DFT results

rev-vdW-DF2 run on SiH2I* on the Ni-terminated δ-Ni2Si(100) surface (axes b < a < c) (remark: a pose with a barely broken bond is lower; some starts fell apart, so it may be short-lived) finished: shortest bond from adsorbate Si to surface Ni = 2.23 Å, shortest bond from adsorbate H to surface Ni = 1.61 Å, shortest bond from adsorbate I to surface Ni = 2.54 Å, longest Si-H bond length within the adsorbate = 1.68 Å, Si-I bond length within the adsorbate = 2.73 Å